We ran DFT (r2SCAN) on tetragonal MnNi5Sb (P4/mmm, no. 123) and found that its shortest Mn–Ni distance is 2.50 Å, its distance between nearest nickel atoms is 2.50 Å and its shortest Ni–Sb distance is 2.56 Å.